Calculated properties

OH-terminated α-cristobalite SiO2(101) with 4.9 OH nm⁻² as single silanols, reaction O-SiHCl2* + NH3 → O-SiCl2(NH2)* + H2 (co-reactant's ligand exchange; following O-H* + SiHCl3 → O-SiHCl2* + HCl; the grafted Si is bonded to one O of the surface), lateral cell size 1.63 nm² by r2SCAN+rVV10 => Si-N distance at the transition state (a bond that the reaction forms) 1.83 Å, H-O distance at the transition state (a bond that the reaction forms) 1.46 Å, H-H distance at the transition state (a bond that the reaction forms) 0.91 Å, N-H distance at the transition state (a bond that the reaction breaks) 1.10 Å, O-H distance at the transition state (a bond that the reaction breaks) 1.33 Å, Si-H distance at the transition state (a bond that the reaction breaks) 1.89 Å